Simulation summary

wurtzite GaN alloyed with Sr and Si at 8.33% and 8.33% of the cation sites, respectively, zero stress, single Ga40Sr4Si4N48 SQS, lowest-energy unconstrained switching path found, 48 f.u. reversed
functional: HSE06 on r²SCAN+rVV10 geometries
remark: not checked against measurements
polarization reversal barrier: 84.1 meV per formula unit

OH-functionalized amorphous SiO2 (4.1 groups/nm²), reaction O-H* + O-B(OiPr)2* → (O)2B(OiPr)* + iPrOH (later ligand exchange; following O-H* + B(OiPr)3 → O-B(OiPr)2* + iPrOH; the grafted B is bonded to one O of the surface), calculated in a cell of 1.45 square nanometers
functional: r²SCAN+rVV10
remark: one patch of a glass that a learned potential made
post-reaction HOMO level of the slab relative to E_vac (any gaseous by-product removed): -7.77 eV
E_LUMO of the reacted slab vs. vacuum (any gas-phase product removed): -1.56 eV
μ_after − μ_before for the surface in this step (per cell, outward component, without any gaseous product): -0.05 e Å

cubic La2O3 in Ia-3, cubic, W_La defect, Wyckoff position 24d, coordinated by 6 O at an average distance of 2.45 Å
functional: DFT (r2SCAN)
shortest W–O bond length, q = +3: 1.90 angstrom
tungsten displacement from the lattice site in the +3 charge state: 0.04 angstrom
shortest W–O bond length, q = +2: 1.91 angstrom
tungsten displacement from the lattice site in the +2 charge state: 0.01 angstrom
shortest W–O bond length, q = +1: 1.84 angstrom
tungsten displacement from the lattice site in the +1 charge state: 0.78 angstrom

gaseous NbF5(SMe2), name: (dimethyl sulfide)pentafluoroniobium
functional: ωB97X-D3(BJ)
shortest distance from the central niobium atom to a ligand fluorine atom: 1.844 angstrom
maximum Nb–F distance (central atom to ligand): 1.885 angstrom
internuclear separation R(Nb–S): 2.690 angstrom
smallest ∠(F–Nb–F): 88 °
maximum F–Nb–F valence angle: 164 °
smallest fluorine–niobium–sulfur angle: 80 °

neighbouring Fe_Mo + O_S defect pair in a free-standing 2H-MoS2 monolayer
functional: hybrid DFT (HSE06)
remark: may be a broken-symmetry spin state; such sites, shapes and spins missed their lab check
overall spin moment when the charge is +1: 1 μ_B
overall spin moment when the charge is 0: 2 μ_B
overall spin moment when the charge is -1: 3 μ_B

a-InGaZnO (In:Ga:Zn = 1:4:1), O atom (bonded to 1 In, 2 Ga and 1 Zn; to 1 In, 1 Ga and 1 Zn without the defect; 2.89 Å from the defect) at an O vacancy holding one H (charge -1; as H on metal; the missing O was bonded to 1 In, 1 Ga and 2 Zn; nearest metals Zn at 1.9 Å, Zn at 2.0 Å, Ga at 2.2 Å, In at 2.2 Å and Ga at 3.4 Å)
functional: DFT (r2SCAN)
remark: such values missed their lab check; a learned potential made the glass; metals trap two of the electrons, and in HSE06 such forms are almost never as stable as charge +1; includes a lasting rearrangement of the glass
oxygen-17 quadrupolar coupling C_Q: 2.98 MHz
EFG asymmetry parameter η: 0.83

previously adsorbate-free (110) face of rutile-structure SnO2 loaded with 1.6 HF per square nanometer, simulation cell with a 1.29 nm² cross-section parallel to the surface
functional: rev-vdW-DF2//r²SCAN+rVV10
remark: sensitive to the slab's thickness
shift of the vacuum level from the unmodified surface, relative to the potential deep in the slab: 0.07 eV

Pca2₁ HfO2 with 6.25% Eu on cation sites, compensated by vacancies on 1.56% of O sites, σ = 0, Hf30Eu2O63 SQS (one configuration), homogeneous P reversal through P4_2/nmc
functional: r²SCAN+rVV10
remark: not checked against measurements; the tetragonal structure is distorted
polarization reversal barrier: 71.1 meV per formula unit
E_reversed − E_initial (dopants fixed in place): 26.5 meV per formula unit
spontaneous polarization Ps (half the switched charge along c): 49.0 μC/cm2